[r2SCAN meta-GGA] Si: the Si(001) surface with 4 O and 1 H added, structure a54b88: energy relative to the initial configuration = -7.84 eV
[PBEsol] HfO2: polar orthorhombic HfO2 with 1 Al added, and 1 Hf and 2 O removed, in charge state +1, structure eacc19: energy relative to the initial configuration = -0.03 eV
[r2SCAN meta-GGA] In2O3: In2O3 with 1 N and 2 Sn added, and 2 In removed, in charge state +1, structure 574de1: energy relative to the initial configuration = -0.47 eV
[PBEsol] Al2O3: α-Al2O3 with 1 C, 1 N and 1 H added, and 1 Al removed, in charge state −1, structure 2a62a7: energy relative to the initial configuration = -0.05 eV
[PBEsol] GaN: GaN with 1 C, 1 Si and 2 H added, and 1 Ga removed, in charge state +2, structure 063faa: energy relative to the initial configuration = -3.97 eV
[PBEsol] SiO2: α-quartz with 1 Al, 1 C and 3 H added, and 2 Si removed, in charge state −1, structure b5d491: energy relative to the initial configuration = -0.01 eV
[PBEsol] Cu: the Cu(111) surface with 1 Cl, 2 Cu and 1 S added, structure de6ef3: energy relative to the initial configuration = -0.75 eV
[PBEsol] MoS2: monolayer MoS2 with 1 Mo and 2 S removed, structure bf73ea: energy relative to the initial configuration = -0.85 eV
[PBEsol] Ge: germanium with 1 B, 1 Sn and 2 H added, and 3 Ge removed, in charge state −1, structure 0f107a: energy relative to the initial configuration = -0.79 eV
[r2SCAN meta-GGA] SiC: 4H-SiC with 1 O added, and 2 C and 1 Si removed, in charge state +2, structure 3b013c: energy relative to the initial configuration = -3.16 eV